Relaxed structures from a DFT study of Ge on C's site at the 30° Shockley partial in C (Fd-3m)

They can include metastable forms and reference structures, such as a clean host or a free molecule. Learned potentials proposed many of the starting structures, and made any amorphous part.

The defect in the dipole's cell (C575Ge), relaxed in r2SCAN:
576
Lattice="13.4648 -12.3769 0.6472 12.7765 12.3769 -0.4994 0 0 10.0687" pbc="T T T"
C 7.863 5.92 -0.176
C 10.814 3.853 -0.057
C 16.618 4.381 -0.077
C 12.257 5.908 -0.054
C 16.605 5.912 -0.087
C 9.332 6.43 -0.11
C 18.045 6.432 -0.13
C 9.343 7.982 -0.091
C 9.401 1.788 -0.024
C 13.776 1.802 0.011
C 10.849 2.313 -0.017
C 15.212 2.321 -0.013
C 15.18 3.86 -0.045
C 12.268 4.368 -0.045
C 13.71 6.42 -0.05
C 13.718 7.958 -0.035
C 10.817 8.484 -0.042
C 15.168 8.468 -0.044
C 10.855 10.026 0.009
C 15.191 10.006 -0.008
C 12.328 10.54 0.032
C 8.113 -0.287 0.133
C 12.399 -0.256 0.084
C 9.505 0.247 0.076
C 8.136 -1.847 0.205
C 18.387 -4.359 0.308
C 6.728 -3.939 0.311
C 6.729 -2.452 0.302
C 5.273 -4.428 0.373
C 19.859 -3.828 0.378
C 19.857 -2.252 0.361
C 3.849 -1.861 0.468
C 21.377 -1.772 0.605
C 3.884 -0.284 0.56
C 2.503 0.246 0.624
C 2.631 1.812 0.742
C 25.877 -0.272 0.762
C 24.458 0.26 0.799
C 4.132 2.315 0.804
C 21.503 -0.22 0.87
C 4.166 3.862 0.863
C 21.665 2.386 0.992
C 21.677 3.91 1.007
C 5.649 4.359 0.977
C 7.128 6.446 1.043
C 20.229 1.903 1.114
C 8.609 3.845 1.139
C 18.783 4.411 1.108
C 18.772 5.931 1.103
C 6.024 -0.435 1.201
C 7.183 1.747 1.155
C 15.95 1.811 1.247
C 8.638 2.298 1.188
C 17.376 2.34 1.2
C 13.003 3.855 1.224
C 17.349 3.877 1.169
C 10.072 4.366 1.179
C 14.449 4.37 1.214
C 10.064 5.913 1.168
C 14.436 5.907 1.205
C 11.527 6.423 1.199
C 15.882 6.421 1.185
C 11.538 7.967 1.218
C 15.886 7.953 1.194
C 13 8.476 1.235
C 14.58 -0.253 1.331
C 18.893 -0.207 1.313
C 11.658 0.257 1.332
C 16.011 0.269 1.304
C 11.594 1.798 1.266
C 13.037 2.315 1.257
C 13.034 10.017 1.277
C 14.492 10.531 1.279
C 11.747 -10.548 1.383
C 13.206 -10.036 1.385
C 13.239 -8.49 1.429
C 14.704 -7.975 1.448
C 11.8 -5.911 1.431
C 11.785 -4.363 1.443
C 13.236 -3.852 1.438
C 13.202 -2.312 1.406
C 10.282 -1.799 1.413
C 14.646 -1.796 1.398
C 10.224 -0.262 1.357
C 7.344 0.206 1.351
C 10.345 -7.961 1.467
C 10.342 -6.427 1.472
C 14.718 -6.428 1.465
C 16.187 -5.917 1.495
C 16.175 -4.368 1.485
C 8.876 -3.875 1.492
C 17.638 -3.846 1.525
C 8.855 -2.337 1.462
C 17.604 -2.298 1.477
C 6.005 -1.907 1.55
C 19.059 -1.749 1.509
C 20.214 0.431 1.462
C 19.129 -6.45 1.617
C 7.439 -5.935 1.554
C 7.441 -4.413 1.553
C 20.601 -4.364 1.686
C 4.553 -3.917 1.657
C 4.569 -2.393 1.672
C 22.081 -3.87 1.8
C 4.736 0.212 1.794
C 22.112 -2.325 1.859
C 23.612 -1.825 1.921
C 1.784 -0.28 1.863
C 0.366 0.244 1.895
C 23.736 -0.263 2.039
C 22.355 0.272 2.103
C 4.866 1.764 2.06
C 22.386 1.85 2.195
C 6.386 2.249 2.304
C 6.388 3.824 2.286
C 20.951 4.423 2.288
C 7.861 5.92 2.341
C 19.502 2.449 2.361
C 19.498 3.936 2.352
C 7.861 4.356 2.357
C 16.622 4.381 2.44
C 16.608 5.913 2.43
C 9.33 6.431 2.408
C 18.051 6.431 2.387
C 9.342 7.983 2.427
C 18.123 0.289 2.53
C 9.393 1.785 2.497
C 13.78 1.802 2.527
C 18.096 1.849 2.458
C 10.846 2.31 2.501
C 15.215 2.321 2.504
C 10.812 3.852 2.461
C 15.182 3.86 2.472
C 12.267 4.367 2.473
C 12.256 5.908 2.463
C 13.711 6.42 2.467
C 13.72 7.96 2.482
C 10.816 8.485 2.477
C 15.173 8.47 2.473
C 10.852 10.027 2.528
C 15.204 10.011 2.508
C 13.917 -10.574 2.622
C 12.406 -0.255 2.599
C 16.732 -0.24 2.588
C 9.467 0.245 2.606
C 13.84 0.261 2.58
C 12.324 10.539 2.553
C 11.045 -10.023 2.669
C 15.389 -10.043 2.653
C 11.066 -8.482 2.704
C 15.429 -8.496 2.705
C 12.516 -7.974 2.694
C 12.514 -6.415 2.665
C 9.588 -5.916 2.734
C 13.99 -5.906 2.713
C 9.604 -4.376 2.735
C 13.976 -4.366 2.706
C 15.433 -3.851 2.72
C 11.042 -3.826 2.69
C 11.017 -2.303 2.665
C 15.394 -2.31 2.681
C 8.115 -1.83 2.727
C 12.461 -1.796 2.651
C 16.84 -1.784 2.688
C 8.022 -0.297 2.661
C 16.908 -7.989 2.753
C 8.161 -6.435 2.783
C 16.938 -6.434 2.765
C 18.399 -5.923 2.835
C 18.391 -4.358 2.823
C 6.711 -3.897 2.832
C 6.698 -2.351 2.823
C 5.273 -4.42 2.891
C 19.863 -3.831 2.893
C 19.865 -2.264 2.875
C 3.884 -1.861 2.982
C 21.397 -1.783 3.11
C 3.988 -0.304 3.065
C 2.55 0.24 3.123
C 20.269 0.427 3.173
C 25.867 -0.274 3.29
C 21.579 -0.23 3.32
C 24.445 0.255 3.326
C 2.642 1.805 3.253
C 4.137 2.307 3.317
C 4.17 3.859 3.378
C 20.254 1.9 3.537
C 21.673 2.39 3.489
C 21.682 3.912 3.518
C 5.65 4.357 3.494
C 18.785 4.412 3.636
C 18.776 5.932 3.63
C 7.127 6.447 3.562
C 7.161 1.739 3.682
C 8.632 2.292 3.707
C 17.375 2.341 3.723
C 8.605 3.841 3.657
C 13.004 3.854 3.74
C 17.35 3.878 3.692
C 10.07 4.364 3.696
C 14.449 4.37 3.73
C 10.063 5.912 3.685
C 14.436 5.906 3.721
C 11.527 6.422 3.716
C 15.882 6.42 3.702
C 11.538 7.966 3.734
C 15.885 7.95 3.713
C 11.697 -5.832 3.798
C 18.971 -0.205 3.762
C 11.662 0.255 3.842
C 16.006 0.269 3.831
C 11.596 1.797 3.781
C 15.949 1.812 3.769
C 13.038 2.314 3.774
C 13.001 8.475 3.751
C 13.036 10.016 3.792
C 14.495 10.531 3.792
C 11.742 -10.561 3.9
C 13.216 -10.065 3.885
C 13.247 -8.545 3.93
C 11.764 -4.333 3.928
C 13.203 -2.311 3.923
C 10.285 -1.806 3.927
C 14.648 -1.792 3.917
C 10.232 -0.264 3.868
C 14.578 -0.252 3.856
C 7.269 0.204 3.936
C 10.347 -7.964 3.979
C 14.714 -7.981 3.965
C 10.312 -6.415 3.959
C 14.776 -6.418 3.969
C 16.22 -5.916 3.994
C 16.187 -4.358 3.999
C 8.879 -3.877 4.005
C 13.241 -3.85 3.951
C 17.647 -3.839 4.04
C 8.858 -2.339 3.975
C 17.615 -2.288 3.992
C 19.083 -1.74 4.016
C 19.128 -6.451 4.135
C 7.447 -5.935 4.067
C 7.444 -4.414 4.062
C 20.599 -4.363 4.206
C 4.55 -3.92 4.179
C 4.56 -2.401 4.208
C 5.98 -1.905 4.16
C 22.078 -3.868 4.321
C 22.106 -2.318 4.382
C 23.6 -1.822 4.445
C 1.795 -0.28 4.37
C 0.375 0.245 4.407
C 4.657 0.218 4.378
C 5.968 -0.433 4.525
C 23.688 -0.261 4.575
C 22.243 0.284 4.633
C 4.844 1.773 4.589
C 22.342 1.833 4.715
C 6.379 2.26 4.825
C 6.385 3.827 4.805
C 20.96 4.416 4.807
C 19.537 2.35 4.875
C 19.521 3.895 4.866
C 7.86 4.357 4.875
C 7.861 5.919 4.858
C 16.608 5.912 4.947
C 9.331 6.43 4.925
C 18.05 6.432 4.905
C 9.342 7.981 4.944
C 18.217 0.301 5.037
C 9.402 1.786 5.011
C 13.777 1.801 5.045
C 18.12 1.833 4.971
C 10.849 2.312 5.017
C 15.212 2.321 5.021
C 10.814 3.853 4.977
C 15.181 3.86 4.989
C 12.268 4.367 4.989
C 16.619 4.382 4.957
C 12.256 5.908 4.981
C 13.71 6.42 4.985
C 13.718 7.958 5
C 10.817 8.484 4.993
C 15.168 8.468 4.991
C 10.855 10.025 5.044
C 15.192 10.005 5.027
C 13.922 -10.57 5.145
C 12.399 -0.259 5.119
C 16.776 -0.237 5.092
C 9.507 0.242 5.11
C 13.833 0.259 5.099
C 12.328 10.538 5.068
C 11.01 -10.057 5.191
C 15.393 -10.046 5.171
C 11.045 -8.537 5.224
C 15.434 -8.499 5.222
C 12.516 -8.195 5.209
Ge 12.534 -6.427 5.235
C 14.203 -5.839 5.241
C 14.023 -4.333 5.228
C 11.044 -3.854 5.227
C 15.456 -3.818 5.239
C 11.019 -2.317 5.195
C 15.411 -2.292 5.198
C 8.139 -1.85 5.24
C 12.459 -1.802 5.172
C 16.856 -1.773 5.203
C 8.114 -0.289 5.168
C 16.91 -7.992 5.272
C 8.174 -6.434 5.311
C 16.933 -6.437 5.292
C 9.615 -5.91 5.27
C 9.606 -4.379 5.259
C 18.389 -4.358 5.343
C 6.731 -3.94 5.346
C 6.732 -2.454 5.337
C 18.396 -5.924 5.358
C 5.276 -4.429 5.408
C 19.859 -3.828 5.413
C 19.858 -2.252 5.396
C 3.849 -1.862 5.502
C 21.376 -1.774 5.641
C 3.884 -0.284 5.595
C 2.503 0.245 5.659
C 25.877 -0.275 5.8
C 24.456 0.254 5.836
C 2.631 1.809 5.779
C 4.132 2.314 5.84
C 21.501 -0.225 5.906
C 4.167 3.862 5.9
C 21.663 2.383 6.028
C 21.677 3.909 6.044
C 5.649 4.358 6.013
C 18.785 4.412 6.144
C 18.777 5.931 6.14
C 7.127 6.446 6.08
C 6.024 -0.436 6.235
C 7.183 1.747 6.189
C 20.228 1.903 6.15
C 8.639 2.297 6.222
C 17.377 2.341 6.235
C 8.609 3.844 6.174
C 17.351 3.878 6.203
C 10.071 4.366 6.213
C 14.449 4.37 6.248
C 10.064 5.913 6.203
C 14.437 5.907 6.239
C 11.527 6.423 6.234
C 15.883 6.421 6.219
C 15.887 7.952 6.228
C 18.894 -0.206 6.348
C 16.013 0.271 6.339
C 11.594 1.797 6.3
C 15.95 1.812 6.282
C 13.037 2.314 6.292
C 13.003 3.854 6.258
C 11.538 7.966 6.252
C 13 8.476 6.269
C 13.034 10.017 6.313
C 14.492 10.531 6.314
C 11.745 -10.561 6.424
C 13.218 -10.067 6.442
C 13.203 -2.311 6.444
C 14.649 -1.792 6.434
C 10.225 -0.266 6.395
C 14.581 -0.252 6.367
C 7.345 0.205 6.386
C 11.658 0.255 6.367
C 13.248 -8.545 6.478
C 10.344 -7.965 6.512
C 14.714 -7.982 6.481
C 14.777 -6.419 6.518
C 16.187 -4.361 6.527
C 11.764 -4.335 6.526
C 8.879 -3.876 6.532
C 13.241 -3.85 6.483
C 8.857 -2.339 6.499
C 17.608 -2.294 6.514
C 10.284 -1.806 6.454
C 19.061 -1.748 6.545
C 20.214 0.431 6.499
C 10.307 -6.415 6.556
C 7.447 -5.934 6.596
C 16.22 -5.918 6.553
C 7.444 -4.414 6.591
C 17.643 -3.843 6.563
C 6.006 -1.908 6.584
C 19.128 -6.451 6.656
C 11.692 -5.836 6.675
C 20.6 -4.364 6.722
C 4.554 -3.917 6.691
C 4.57 -2.394 6.706
C 22.081 -3.871 6.835
C 4.737 0.212 6.829
C 22.112 -2.325 6.895
C 1.784 -0.28 6.9
C 0.366 0.243 6.941
C 23.612 -1.826 6.957
C 23.736 -0.263 7.076
C 22.355 0.272 7.139
C 4.866 1.764 7.095
C 22.386 1.85 7.232
C 6.387 2.248 7.339
C 6.388 3.824 7.322
C 20.951 4.424 7.329
C 19.502 2.449 7.397
C 19.498 3.936 7.389
C 7.861 4.356 7.392
C 7.861 5.92 7.376
C 9.33 6.431 7.443
C 18.051 6.431 7.423
C 9.393 1.785 7.531
C 18.096 1.849 7.494
C 10.846 2.31 7.535
C 15.215 2.321 7.538
C 10.812 3.852 7.495
C 15.182 3.86 7.506
C 12.267 4.367 7.507
C 16.622 4.381 7.474
C 12.256 5.908 7.498
C 16.608 5.913 7.464
C 13.711 6.42 7.501
C 9.342 7.983 7.462
C 13.72 7.96 7.516
C 10.816 8.485 7.512
C 15.173 8.471 7.507
C 15.204 10.011 7.542
C 12.406 -0.255 7.636
C 16.732 -0.24 7.623
C 9.467 0.245 7.641
C 13.84 0.261 7.615
C 18.123 0.289 7.566
C 13.78 1.802 7.562
C 10.851 10.027 7.563
C 12.323 10.539 7.589
C 13.918 -10.576 7.676
C 11.045 -10.023 7.708
C 15.389 -10.044 7.693
C 11.065 -8.481 7.747
C 15.429 -8.497 7.742
C 12.515 -7.974 7.739
C 13.976 -4.366 7.749
C 11.017 -2.303 7.724
C 15.394 -2.31 7.718
C 12.461 -1.796 7.691
C 16.84 -1.784 7.724
C 8.022 -0.297 7.696
C 16.908 -7.99 7.793
C 8.161 -6.434 7.841
C 12.513 -6.415 7.8
C 16.936 -6.434 7.819
C 9.588 -5.916 7.806
C 13.99 -5.906 7.759
C 9.603 -4.376 7.784
C 15.433 -3.852 7.759
C 11.042 -3.826 7.763
C 8.115 -1.83 7.762
C 18.398 -5.924 7.882
C 5.273 -4.42 7.926
C 18.391 -4.358 7.862
C 6.711 -3.897 7.868
C 19.863 -3.831 7.93
C 6.698 -2.351 7.858
C 19.865 -2.263 7.91
C 3.884 -1.861 8.017
C 21.398 -1.781 8.146
C 3.989 -0.304 8.1
C 2.551 0.241 8.159
C 20.27 0.428 8.209
C 25.866 -0.273 8.328
C 2.643 1.806 8.29
C 21.582 -0.226 8.356
C 24.446 0.261 8.363
C 4.137 2.307 8.353
C 4.168 3.859 8.414
C 21.675 2.393 8.526
C 5.65 4.357 8.529
C 20.254 1.9 8.573
C 21.681 3.913 8.556
C 7.128 6.447 8.599
C 7.161 1.74 8.716
C 8.632 2.292 8.741
C 8.605 3.842 8.691
C 17.348 3.877 8.727
C 10.07 4.364 8.73
C 18.783 4.412 8.671
C 10.064 5.912 8.719
C 18.772 5.932 8.667
C 15.88 6.42 8.736
C 15.884 7.95 8.747
C 18.97 -0.206 8.798
C 11.595 1.799 8.816
C 15.948 1.811 8.804
C 13.038 2.315 8.808
C 17.374 2.34 8.758
C 13.004 3.855 8.775
C 14.449 4.37 8.765
C 14.436 5.906 8.755
C 11.527 6.422 8.751
C 11.539 7.966 8.769
C 13.001 8.475 8.785
C 13.036 10.017 8.827
C 14.494 10.533 8.827
C 11.744 -10.548 8.942
C 13.205 -10.036 8.943
C 10.231 -0.26 8.905
C 14.576 -0.253 8.892
C 11.661 0.257 8.877
C 16.004 0.267 8.866
C 13.238 -8.489 8.983
C 10.346 -7.959 9.024
C 14.703 -7.975 8.999
C 10.343 -6.425 9.04
C 14.718 -6.427 9.019
C 11.8 -5.911 9.042
C 11.785 -4.363 9.012
C 16.176 -4.366 9.039
C 8.877 -3.875 9.045
C 13.236 -3.852 8.996
C 8.857 -2.337 9.012
C 13.201 -2.312 8.961
C 17.611 -2.292 9.028
C 10.283 -1.799 8.968
C 14.645 -1.796 8.953
C 7.268 0.204 8.97
C 7.44 -5.935 9.108
C 16.187 -5.916 9.051
C 7.442 -4.414 9.099
C 17.642 -3.843 9.078
C 19.081 -1.742 9.052
C 19.128 -6.451 9.173
C 20.599 -4.362 9.241
C 4.548 -3.92 9.213
C 4.559 -2.401 9.242
C 5.979 -1.904 9.194
C 22.078 -3.867 9.356
C 22.107 -2.316 9.417
C 1.794 -0.277 9.405
C 4.657 0.218 9.412
C 0.374 0.251 9.442
C 23.601 -1.819 9.479
C 5.968 -0.432 9.559
C 23.69 -0.255 9.61
C 4.845 1.774 9.623
C 22.251 0.294 9.668
C 22.353 1.851 9.751
C 6.385 3.827 9.839
C 20.955 4.415 9.842
C 6.379 2.26 9.859
C 19.535 2.349 9.909
C 19.517 3.894 9.901
C 7.861 4.357 9.909
C 18.118 1.83 10.006
C 16.771 -0.243 10.127
C 13.832 0.259 10.133
C 18.214 0.296 10.072
C 13.916 -10.557 10.18
C 11.033 -10.024 10.225
C 15.389 -10.04 10.205
C 11.019 -2.313 10.229
C 15.395 -2.31 10.232
C 12.458 -1.798 10.206
C 16.847 -1.785 10.237
C 11.062 -8.481 10.261
C 15.427 -8.494 10.256
C 12.518 -7.971 10.251
C 16.904 -7.99 10.306
C 8.169 -6.435 10.346
C 12.524 -6.424 10.267
C 16.918 -6.436 10.325
C 9.615 -5.917 10.304
C 13.986 -5.912 10.271
C 9.608 -4.38 10.294
C 13.975 -4.368 10.261
C 11.05 -3.853 10.262
C 15.431 -3.853 10.273
C 18.39 -5.924 10.392
